Simulation summary

Calculations on the reaction Ru(chd)(CO)3 → C9H7O3Ru* + H* (by C-H scission; Ru(chd)(CO)3 = tricarbonyl(1,3-cyclohexadiene)ruthenium) at a full inhibitor layer of butylphosphonic acid (bound by BuPO3H2 → PC4H10O3* + ½ H2; 5.7 per nm²), less one molecule per cell, on Ru (0001), bare (surface cell area 1.57 nm²) with r²SCAN+rVV10 (remark: not checked against measurements; the reference layer relaxed to a lower form) yield a reaction energy to the adsorbed products, relative to the separated reactants of 1.54 eV.
Calculations on the elementary step NHN* → NH* + N* over Mo/N-terminated β-Mo2N(001) with RPBE//rev-vdW-DF2 (remark: not checked against measurements) yield a ΔrE for separately adsorbed species of -1.26 eV.
With rev-vdW-DF2//r²SCAN+rVV10, we obtain for the reaction O-MoF5* + H2O → O-MoF4(OH)* + HF (co-reactant's ligand exchange; following O-H* + MoF6 → O-MoF5* + HF; the grafted Mo is bonded to one O of the surface) on hydroxylated (0001) surface of α-Al2O3 with a bridging OH density of 15.3 nm⁻² (1.37 nm² supercell) (remark: not checked against measurements; other bonds change too) a reaction energy from separated reactants to separated products of -0.47 eV and an energy needed to release the adsorbed product into the gas phase of 0.15 eV.
Calculations on the reaction SiH2F2* → SiHF2* + H* on Mo(111) with r²SCAN+rVV10//rev-vdW-DF2 (remark: not checked against measurements) yield a ΔrE for separately adsorbed species of -1.41 eV.